{"formula": "F2I2KY", "sg": "No. 160", "xc": "PBE+D3(BJ)", "remark": "doubtful", "⟨ε_∞⟩": 4.059, "directionally averaged long-wavelength refractive index": 2.015}
{"formula": "orthorhombic MgSiN2", "sg": "Pna21", "case": "+2.4% biaxial strain in the (010) plane", "xc": "r2SCAN+D3(BJ)-ATM", "⟨ε_∞⟩": 4.123}
{"formula": "ClISb2Te2", "sg": "No. 156", "xc": "PBE+D3(BJ)", "remark": "doubtful", "⟨ε_∞⟩": 12.85, "directionally averaged long-wavelength refractive index": 3.585}
{"formula": "Al3As2InP2", "sg": "No. 25", "case": "(010) plane strained biaxially by -1.5%", "xc": "PBEsol", "remark": "doubtful", "⟨ε_∞⟩": 9.642}